Computed values

Task: estimate the DFT (r2SCAN) result for the (100) facet of NdOBr (neodymium oxide bromide) (No. 129) (4.0 Å film).
Answer: largest spin moment on one atom 2.882 μB

Task: estimate the DFT (r2SCAN) result for a neutral vacant scandium site (Va_{Sc}) in ScPtAg (No. 129) (24-atom cell, from the pure elements).
Answer: defect formation energy 3.91 eV

Task: estimate the DFT (PBEsol) result for the (100) facet of Au₃Cu (No. 59) (11.6 Å film).
Answer: work function 5.22 eV

Task: estimate the AM05 result for Cs₂CaCl₂IBr (No. 63).
Answer: mean electron mass 0.36 m_e

Task: estimate the PET-OMat-S (machine-learned potential) result for IrCoGa2 (P4/mmm).
Answer: elastic constant C44 76.34 GPa, Poisson's ratio (Hill average) 0.333, longitudinal speed of sound in a polycrystal 4.785 km/s, transverse speed of sound in a polycrystal 2.397 km/s and elastic Debye temperature 339.1 K

Task: estimate the r2SCAN+SOC result for tungsten-site niobium (Nb_{W}) (site 2 of 2) in HfW₃C₄ (No. 2) (1 in 12) (remark: doubtful: it includes the strain energy of another functional's geometry).
Answer: substitution energy -2.17 eV

Q: What does hybrid DFT (HSE06) give for the (110) surface of MnFe8 (I4/mmm) (11.8 Å film) (remark: doubtful)?
A: The work function is 5.14 eV.

Task: estimate the BEEF-vdW result for tin-site gallium (Ga_{Sn}) (site 1 of 2) in Ca₂Sn₃O₈ (No. 12) (1 in 6) (remark: doubtful: it includes the strain energy of another functional's geometry).
Answer: substitution energy 1.59 eV